{"formula": "VMn₅Ru₆", "sg": "Cmmm, #65", "xc": "r²SCAN", "magnetic moment at the V site [Bohr magnetons]": 0.37}
{"formula": "AgNiNpO₆", "sg": "P3̄1c, #163", "xc": "r2SCAN+U", "magnetic moment at the Ag site [Bohr magnetons]": -0.53, "magnetic moment at the Ni site [Bohr magnetons]": 1.40, "magnetic moment at the Np site [Bohr magnetons]": 0.04, "magnetic moment at the O site [Bohr magnetons]": -0.14}
{"formula": "C₂₆H₂₀Eu₂N₄O₁₈", "sg": "P1̄, #2", "xc": "r2SCAN+rVV10", "magnetic moment at the Eu site [Bohr magnetons]": 6.00}
{"formula": "Mn14FeCo", "sg": "P4/mmm", "xc": "r²SCAN", "magnetic moment at the Fe site [Bohr magnetons]": 2.61, "magnetic moment at the Co site [Bohr magnetons]": 1.50}
{"formula": "CrCo₃Ni₁₂", "sg": "P4/mmm, #123", "xc": "r²SCAN", "magnetic moment at the Cr site [Bohr magnetons]": 2.65}
{"formula": "Sc₆Co₅Al", "sg": "Immm, #71", "xc": "r²SCAN", "magnetic moment at the Al site [Bohr magnetons]": -0.05}
{"formula": "SrMnF6", "sg": "R-3", "xc": "r2SCAN+U", "magnetic moment at the Mn site [Bohr magnetons]": 2.50}
{"formula": "MgInUCl6", "sg": "P-31c", "xc": "r2SCAN+U", "magnetic moment at the U site [Bohr magnetons]": 2.72}